Calculated properties

| Formula | System | Theory | Remark | Log10 of the uptake rate on W(110) over that on SiO2 (150 °C) | Log10 of the uptake rate on W(110) over that on SiO2 (250 °C) | Log10 of the uptake rate on W(110) over that on SiO2 (350 °C) |
|---|---|---|---|---|---|---|
| bare W(110) versus amorphous SiO2 with 4.1 OH per nm² | initial uptake of (cyclopentadienyl)tris(dimethylamido)hafnium after the inhibitor pyrrole (100 Pa; a layer with a one-molecule gap in each cell wherever it stays), precursor at 10 Pa | transition-state theory on optB88-vdW//r2SCAN+rVV10 (no better than guessing on published processes) | r2SCAN+rVV10 missed its lab check on sticking probabilities; first steps on ideal surfaces, not a film's selectivity; one patch of a glass that a learned potential made; the slab has a lower form; this approach missed its lab check on selectivity; uptake on SiO2 is rough; uptake on W(110) is rough | -4.5 | -5.7 | -6.6 |